formula, symmetry, functional, log-log slope of magnetic moment versus volume, bulk modulus B [GPa]
ScCoSb, F-43m, DFT (r2SCAN), 4.74, 92.5
Y2FeIrSi2, P-4m2, DFT (r2SCAN), 4.04, 105
YCo9Si2, I41/amd, DFT (r2SCAN), 1.09, 154
tetragonal Ti3Mn2Fe, P4/mmm, DFT (r2SCAN), 5.54, 68.9
cubic Sc6Zn2CN, Fm-3m, DFT (r2SCAN), 0.34, 106
cubic V6FeIr, Pm-3, DFT (r2SCAN), 3.84, 218
cubic FeRuIrSi, F-43m, DFT (r2SCAN), 0.29, 268
tetragonal Ti2FeCoIr2Ga2, P-4m2, DFT (r2SCAN), 1.19, 221